Q: What does optB88-vdW//rev-vdW-DF2 give for Rh(C2H4)2(acac)(ads) → Rh(C2H4)2(ads) + acac(ads) on Rh(211) (acac: acetylacetonate) (remark: the same calculation in rev-vdW-DF2 missed its lab check)?
A: The intrinsic activation energy of the surface step, from the adsorbed reactant is 0.37 eV and the transition-state energy referenced to the vapor-phase reactant is -2.39 eV.

Task: estimate the rev-vdW-DF2 result for the elementary step CH2OH* + * → HCHO* + H* on Ru(0001) (remark: this method missed its lab check).
Answer: intrinsic activation energy of the surface step, from the adsorbed reactant 0.71 eV

Q: What does r2SCAN+rVV10//rev-vdW-DF2 give for the elementary step N2H4* → NH2NH* + H* on NH-covered Ir(111) with 7.8 preadsorbed NH per nm² (1.03 nm² of surface per periodic cell) (remark: the same calculation in rev-vdW-DF2 missed its lab check on clean surfaces' barriers; the layer rearranges into a higher form than its reference, and a lower one may exist)?
A: The intrinsic activation energy of the surface step, from the adsorbed reactant is 0.97 eV and the E_a of the reverse step, with the products adsorbed apart as the reference is 1.11 eV.

Q: What does RPBE//rev-vdW-DF2 give for Al/Sc-terminated Al3Sc(111): AlH(N(CH3)2)* -> AlH* + N(CH3)2*?
A: The intrinsic activation energy of the surface step, from the adsorbed reactant is 1.53 eV.

Task: estimate the rev-vdW-DF2 result for the reaction Mo(cyclo[CCHCHCHCH])CpCl2* → MoCpCl2* + cyclo[CCHCHCHCH]* on Mo(110) (remark: this method missed its lab check).
Answer: intrinsic activation energy of the surface step, from the adsorbed reactant 1.00 eV